First-principles data

- beta-Si3N4 (P63/m), Mg on Si's site next to Si on N's site: r2SCAN meta-GGA metastable (+3/+2) level relative to the valence band maximum 1.73 eV, metastable (+2/+1) level relative to the valence band maximum 1.00 eV
- zinc monoselenide, Seᵢ center, in the growth that favours it most: r²SCAN with HSE06 band edges formation energy ΔE_f with the Fermi level at the center of the bandgap 2.48 eV
- PdZrSb (#62), (1 0 0) surface plane, Zr termination above Pd: r2SCAN meta-GGA work function Φ 3.12 eV
- ordered Hf₀.₅Zr₀.₅O₂ (#7), (Sc(Hf) + Ti(Hf)) complex, an ordered alloy: PBE0 (remark: the host may rearrange around Sc_Hf–Ti_Hf(+2); the host may rearrange around Sc_Hf(+1)) pairing energy for (Sc(Hf)-Ti(Hf))[+2] formed from Sc(Hf)[+1] + Ti(Hf)[+1] (positive if bound) 0.03 eV
- Ca₁₀O₂₆P₆ (#147), neutral V(P) center, P-rich: r2SCAN meta-GGA ΔE_f 13.06 eV
- FeLa₃O₇ (#63), (1 0 1) surface plane, a half layer of O termination above O and O, from the bulk band edges: r2SCAN meta-GGA E_vac − E_VBM 5.36 eV
- ZrPdBi₂O₆ (#5), Mn(Zr) center, in the growth that favours it most: r²SCAN with HSE06 band edges (remark: further charges may be stable; Its formation energy is below zero at every Fermi level, so either the crystal takes up this defect in bulk, or a competing phase that would limit it isn't listed) formation energy ΔE_f with the Fermi level at the center of the bandgap -0.39 eV
- Sn₂ZnO₅ (#63), Al(Sn) center: r²SCAN with HSE06 band edges emission linewidth at room temperature for electron capture by the 0 charge state 0.63 eV
- bixbyite In2O3 (Ia-3), Fe on In's site, site 8a at 0 0 0, in the growth that favours it most: r²SCAN with HSE06 band edges formation energy at the VBM for charge state +2 -1.73 eV, formation energy at the VBM for charge state +1 -0.69 eV, formation energy at the VBM for charge state 0 0.61 eV, formation energy at the VBM for charge state -1 4.13 eV
- Ti6InSn (Amm2), (011) surface, ending in TiSn over Ti and, on the other side, ending in Ti over In: r2SCAN meta-GGA average surface energy of the two slab faces 1.55 J m-2, isotropic part of the mean tensile surface stress 1.5 N/m
- CaSrSi (#62), Cr(Ca) center: r²SCAN with HSE06 band edges (+2/+1) level relative to the valence band maximum 0.04 eV, (+2/+1) level's depth below the conduction band minimum 0.81 eV, (+1/0) level relative to the valence band maximum 0.27 eV, (+1/0) level's depth below the conduction band minimum 0.59 eV, (0/−1) level relative to the valence band maximum 0.46 eV, (0/−1) level's depth below the conduction band minimum 0.39 eV
- GaCoHf (#189), (10-10) surface plane, a half layer of Ga termination above GaCoHf and, on the other side, a half layer of Ga termination above Co: r2SCAN meta-GGA average surface energy of the two slab faces 2.21 J m-2, isotropic part of the mean tensile surface stress 1.6 N/m